Calculated properties

r²SCAN gives As replacing Ti in B2 TiRu (No. 221) (1 in 16) a density of states N(E) averaged over approximately E$_{F}$ ± 0.4 eV of 0.253 states/eV per atom.
HSE06 predicts that TiCo4Ge6 (I-42m) has a density of states N(E) averaged over approximately E$_{F}$ ± 0.4 eV of 0.362 states/eV per atom.
HSEsol gives the hafnium vanadium carbide Hf$_{2}$V$_{2}$C$_{3}$ (No. 12) a density of states N(E) averaged over approximately E$_{F}$ ± 0.4 eV of 0.280 states/eV per atom.
r2SCAN+SOC predicts that Se substituting for Sb (site 3 of 3) in InGa4As2Sb3 (R3m) (1 in 9) has a density of states N(E) averaged over approximately E$_{F}$ ± 0.4 eV of 0.147 states/eV per atom.
r²SCAN predicts that Sn replacing Zr (site 2 of 2) in Zr$_{4}$InC$_{2}$Se (No. 187) (1 in 16) has a density of states N(E) averaged over approximately E$_{F}$ ± 0.4 eV of 0.296 states/eV per atom.
PBEsol predicts that Ag replacing Pd (site 3 of 3) in intermetallic Y$_{3}$Pd$_{2}$Cu (No. 164) (1 in 12) has a density of states N(E) averaged over approximately E$_{F}$ ± 0.4 eV of 0.687 states/eV per atom.
r²SCAN predicts that O substituting for N in Hf3ZrN (Pm-3m) (1 in 8) has a density of states N(E) averaged over approximately E$_{F}$ ± 0.4 eV of 0.794 states/eV per atom.
r²SCAN predicts that W replacing Hf in intermetallic MgHf$_{2}$Ni$_{9}$ (No. 123) (1 in 8) has a density of states N(E) averaged over approximately E$_{F}$ ± 0.4 eV of 0.471 states/eV per atom, a DOS spin polarization near E$_{F}$ of -39.46 %, a total magnetization of the cell of 3.49 μ_B and a largest single-site spin moment (m$_{max}$) of 0.469 μ_B.
r²SCAN predicts that a neutral H interstitial in Sc3Si5 (P31m) (24-atom cell) has a density of states N(E) averaged over approximately E$_{F}$ ± 0.4 eV of 0.264 states/eV per atom.
r²SCAN predicts that C substituting for B (4-fold site) in VB3 (C2/m) (1 in 18) has a density of states N(E) averaged over approximately E$_{F}$ ± 0.4 eV of 0.151 states/eV per atom.
vdW-DF2 predicts that the zirconium gallium carbide Zr$_{2}$GaC (No. 160) has a density of states N(E) averaged over approximately E$_{F}$ ± 0.4 eV of 0.462 states/eV per atom.
revTPSS predicts that a neutral vacancy on the Sb sublattice in silver tin antimonide Ag$_{6}$SnSb (No. 123) (32-atom cell) has a density of states N(E) averaged over approximately E$_{F}$ ± 0.4 eV of 0.302 states/eV per atom.
r²SCAN predicts that a neutral vacancy on the Ge sublattice (next to 5 Ge, 3 Mo and 2 Ti) in titanium molybdenum germanide TiMoGe$_{4}$ (No. 12) (36-atom cell) has a density of states N(E) averaged over approximately E$_{F}$ ± 0.4 eV of 0.459 states/eV per atom.
HSE06 gives Ga replacing Sn in intermetallic Cu$_{4}$ZnSn (No. 216) (1 in 4) a density of states N(E) averaged over approximately E$_{F}$ ± 0.4 eV of 0.282 states/eV per atom.
HSE06 gives intermetallic Bi$_{2}$Pd (No. 225) a density of states N(E) averaged over approximately E$_{F}$ ± 0.4 eV of 0.329 states/eV per atom.
r²SCAN predicts that Ge substituting for Ga in Mg2PtGaO6 (R3) (1 in 4) has a density of states N(E) averaged over approximately E$_{F}$ ± 0.4 eV of 0.391 states/eV per atom.